| crystal | case | method | remark | P.E. w.r.t. the resting slab and a non-interacting projectile [eV] |
|---|---|---|---|---|
| mixed H/F-terminated Si(111) obtained by exchanging 5.2 H per nm² for F on the fully H-capped top Si atoms | one impact of a neutral 25 eV Ar atom, normal incidence, impact parameter 1.28 Å to F (1.6 Å above the top) and 1.25 Å to Si (0.1 Å below the top), slab at 0 K, at the instant of peak force on the projectile | r2SCAN | not checked against measurements; one trajectory, not a mean | 4.59 |
| Cl-covered Si<sub>0.5</sub>Ge<sub>0.5</sub>(100)(2×1) (two Cl per dimer, one on each atom) | one impact of a neutral 35 eV Ar atom, normal incidence at 0 K, aimed 0.1 Å off the highest Si, the path missing an Cl 1.9 Å above the top by 0.64 Å and a top-level Si by 0.10 Å, when the force on the projectile is largest | RPBE on r2SCAN geometries | not checked against measurements; one trajectory, not a mean | 15.64 |
| adsorbate-free monoclinic HfO<sub>2</sub>(-111) | one impact of a neutral 25 eV O atom, normal incidence, aimed 0.1 Å from the highest Hf atom, on a line passing 1.69 Å from O at the top and 0.10 Å from Hf 0.9 Å below the top, slab at 0 K, at the moment of greatest force on the projectile | r2SCAN | not checked against measurements; one trajectory, not a mean | 22.47 |
| restructured bare β-Si<sub>3</sub>N<sub>4</sub>(0001) surface | one impact of a neutral 50 eV Ar atom, off-normal angle 55°, line of incidence missing N at 0.5 Å below the top by 0.82 Å and Si at 1.9 Å below the top by 1.53 Å, substrate at 0 K, at the time of maximum projectile force | PBEsol on r2SCAN geometries | not checked against measurements; one trajectory, not a mean | 25.18 |
| uncovered Cu(100) substrate | one impact of a neutral 25 eV Ar atom, θ<sub>i</sub> = 0° from the normal, aim point 0.1 Å off the topmost Cu, impact parameter b = 0.10 Å (top Cu) and 1.69 Å (Cu, 1.8 Å deep), T<sub>slab</sub> = 0 K, at peak projectile force F<sub>max</sub> | r2SCAN+rVV10 on r2SCAN geometries | not checked against measurements; one trajectory, not a mean | 15.84 |
| a-SiO<sub>2</sub> with 1.4 free OH/nm² | one impact of a neutral 5 eV F atom, at normal incidence, lateral offsets 0.34 Å from O (0.6 Å down from the top) and 1.46 Å from Si (1.2 Å down from the top), surface at 0 K, at F<sub>max</sub> on the projectile | PBEsol on r2SCAN geometries | not checked against measurements; one trajectory, not a mean; a learned potential made the glass | 1.60 |
| uncovered W(110) substrate | one impact of a neutral 50 eV Ar atom, incident angle 75° (0° = normal), undeflected path 1.83 Å from one W and 1.43 Å from a second, both in the topmost layer, sample at 0 K, frame with the highest force on the projectile | r2SCAN | not checked against measurements; one trajectory, not a mean | 3.70 |